Calculated properties

the reaction SiClF3* → SiF3* + Cl* on Ni/Si-terminated NiSi(010) (axes b < a < c) | rev-vdW-DF2 | transition-state Si–Cl bond length for the bond being broken: 2.15 angstrom | absolute value of the transition-state imaginary frequency, frozen slab: 96 1/cm | net Bader charge of the adsorbate at the transition state: -0.25 e | zero-point vibrational energy correction to the forward reaction barrier: -0.03 eV